TM run on 2H-WTe2, 4 GPa finished: threshold energy for strong absorption (10 per micrometer) = 1.415 eV, reflectance R at λ = 589 nm = 45.84 %, refractive index at 589 nm = 4.772, optical extinction coefficient at a wavelength of 589 nm = 1.387, refractive index at 193 nm = 1.595, optical extinction coefficient at a wavelength of 193 nm = 2.111
r²SCAN run on GaFe4V3 [#47] (remark: doubtful) finished: total magnetic moment per atom = 0.55 μB per atom
PET-OMAD-S+D3(BJ) (machine-learned potential) run on Y2S2Se [#71] finished: incompressibility = 50 GPa
HSE06 run on Y2Ga4ScAlN8 [Amm2], -1% uniaxial strain along [001] finished: calculated lowest direct band-gap energy E_dir = 3.072 eV, median optical transition energy E_med = 7.654 eV